Calculated properties

Q: What does PBEsol give for cubic AsIn in F4̄3m (in shear on (001) along [100], other stresses relaxed)?
A: The true shear stress (at 31.5% shear strain) is 6.48 GPa.